[r2SCAN meta-GGA] TiPdZn2 (space group F-43m): orbital-resolved DOS at EF for Ti 3d (eV⁻¹ per Ti atom) = 1.35, orbital-resolved DOS at EF for Pd 4d (eV⁻¹ per Pd atom) = 0.14, orbital-resolved DOS at EF for Zn 3d (eV⁻¹ per Zn atom) = 0.014
[r²SCAN+U] Li4AgCu3F12 (space group Im-3): orbital-resolved DOS at EF for Ag 4d (eV⁻¹ per Ag atom) = 2.39, orbital-resolved DOS at EF for Cu 3d (eV⁻¹ per Cu atom) = 0.67, orbital-resolved DOS at EF for F 2p (eV⁻¹ per F atom) = 0.43